At the r2SCAN+rVV10 level, LiHfPtTl [#216] shows a ΔH_f of -0.59 eV atom⁻¹.
At the DFT-r2SCAN level, TiCo6Be2Ga3 [#71] shows a G of 102 GPa and a modulus of elasticity of 255 GPa.
At the DFT-r2SCAN level, Li3MgHf8Zr4N16 [#42] shows a mass density of 9.35 g/cc, an energy relative to competing phases of 20 meV/atom, a cohesive energy E_c of 6.70 eV atom⁻¹ and a D(E_F) of 0.15 per eV per atom.
According to Boltzmann equation in the hybrid HSE06, with Rh's mass set to 27, CrRhF6 [#148] (temperature: 300, mass of: Rh, mass: 27.0) (remark: without scattering by spins) has an average κ_L at 300 K (HSE06 BTE, one element's mass modified) of 19.13 W/m·K, a maximum directional κ_lat at T = 300 K from the phonon BTE with HSE06 force constants and an artificial mass for one element of 25.28 W/m·K, a lowest directional κ_L at 300 K from the HSE06 phonon Boltzmann transport equation with one element's mass modified of 16.06 W/m·K, a HSE06 BTE anisotropy factor of κ_lat (max/min over directions) at T = 300 K with the mass of one atomic species changed of 1.57, an average isotopically pure lattice thermal conductivity at 300 K (BTE, HSE06, atomic mass of one element changed) of 19.15 W/m·K and a κ_L along a at 300 K (HSE06 BTE, one element's mass changed) of 16.06 W/m·K.